Computed values

| formula | space group | case | functional | remark | result |
|---|---|---|---|---|---|
| Fe2NiB3 | Cmcm | -4.5% biaxial strain in the (001) plane, other dimensions held | PBE | - | mean density of states in a window of roughly ±0.4 eV centred on EF 0.478 states/eV per atom; spin polarisation near the Fermi level -9.87 %; maximum site-projected spin moment 0.435 μB; elastic strain energy 69.92 meV/atom; average in-plane normal stress (+ tensile, − compressive) -35.12 GPa |
| orthorhombic WMo2VS8 | Pmm2 | - | GFN1-xTB (tight binding) | doubtful: it relaxed to a cell whose proportions differ from the given one's by over 8% | mean density of states in a window of roughly ±0.4 eV centred on EF 0.393 states/eV per atom; Hill-averaged shear modulus GH 22.43 GPa; polycrystalline Young's modulus (Hill) 58.54 GPa; Voigt-Reuss-Hill Poisson ratio ν_VRH 0.305 |
| hexagonal ZrFe6Ge6 | P6/mmm | no spin | PBEsol | doubtful | mean density of states in a window of roughly ±0.4 eV centred on EF 1.433 states/eV per atom |
| tetragonal Ba2SbVO6 | P4/mmm | no spin | LDA+U | doubtful: the average over energy may be far from the value at the Fermi level itself, and can even change the other way | mean density of states in a window of roughly ±0.4 eV centred on EF 0.234 states/eV per atom |
| orthorhombic HfTaSi4 | Pmma | - | LDA | - | mean density of states in a window of roughly ±0.4 eV centred on EF 0.378 states/eV per atom |
| CuFeSe2 | P-42m | -1.5% biaxial strain in the (001) plane | PBEsol | - | mean density of states in a window of roughly ±0.4 eV centred on EF 0.400 states/eV per atom; maximum site-projected spin moment 2.736 μB; elastic strain energy 2.108 meV/atom; average in-plane normal stress (+ tensile, − compressive) -1.147 GPa |
| hexagonal Mo3ReS8 | P-6m2 | +2% uniaxial strain along [11-20], other dimensions held | rev-vdW-DF2 | - | mean density of states in a window of roughly ±0.4 eV centred on EF 0.262 states/eV per atom |
| hexagonal Nb3W2Si3 | P6_3/mcm | - | optB88-vdW | - | mean density of states in a window of roughly ±0.4 eV centred on EF 0.705 states/eV per atom |